DFT results

formula	symmetry	system	functional	result
InNbO4	P2/c	Cu substituting for In, 25% Cu	DD-RSH-CAM	theoretical gap between filled and empty levels 3.687 eV; net spin moment of the cell 2 μB; largest spin moment on one atom 1.303 μB
La6AlSb2	P-62m	(10-10) surface, 22.0 Å film	DFT-PBEsol	work function 2.84 eV